First-principles data

wurtzite ZnO(10$\bar{1}$0) fluorinated to 11.9 F/nm², surface Zn atom (bonded to 3 O and 2 F; 1.4 Å below the adsorbate-free surface's top heavy atom) beside intact adsorbed EtSH, coverage 0.75 per nm²
functional: PBEsol ΔSCF on r²SCAN+rVV10 geometries
remark: its lab check passed, but had no case like this; the surface is metastable, as it has a lower form; a bond of the surface opens
E$_B$(Zn 2p3/2) − E$_B$(substrate Zn 2p3/2): 0.08 eV

bare a-InGaZnO$_4$, surface Zn atom (bonded to 3 O, and to N of the adsorbate; 1.0 Å below the adsorbate-free surface's top heavy atom) beside the adsorbed product of the step Hf(NMe2)3* → Hf(NMe2)2* + NMe2* (earlier: Hf(NMe2)4 dissociates at its bond to NMe2), coverage 0.86 per nm²
functional: r²SCAN ΔSCF on r²SCAN+rVV10 geometries
remark: its lab check passed, but had no case like this; one small patch, and a learned potential made the glass; the product may have lower forms
E$_B$(Zn 2p3/2) − E$_B$(substrate Zn 2p3/2): 0.34 eV
Zn 2p3/2 CLS in the initial-state approximation, relative to the substrate peak: 0.38 eV
final-state component of the Zn 2p3/2 CLS (referenced to the substrate line): -0.04 eV

fluorinated monoclinic HfO2(-111), with 18.3 F per nm², Zn atom (bonded to 2 C) of intact adsorbed ZnEt2, coverage 0.76 per nm²
functional: PBEsol ΔSCF on r²SCAN+rVV10 geometries
remark: not checked against measurements; the surface is metastable, as it has a lower form; a bond of the surface opens
chemical shift of the Zn 2p3/2 binding energy relative to Zn bonded to 2 C in gaseous ZnEt2: -0.35 eV